Computed values

| Crystal | Symmetry | Theory | Shear modulus (VRH average) [GPa] | E_VRH [GPa] | Polycrystalline Poisson's ratio ν (Hill average) | Aggregate compressional wave velocity V_P [km/s] | Transverse elastic wave velocity in the polycrystal [km/s] | Debye temperature from elastic wave velocities [K] |
|---|---|---|---|---|---|---|---|---|
| Hf3IrSi4 | Pm | PET-OMat-S (machine-learned potential) | 66.78 | 175.6 | 0.315 | 4.811 | 2.500 | 328.4 |